First-principles data

Crystal & Space group & Functional & Heat of formation [eV per atom] \\
\hline
monoclinic AsSc3Te5Y3 & Cm & HSE06 & -1.48 \\
Ba4SO3 & P-43m & MACE-MPA-0 (machine-learned potential) & -2.34 \\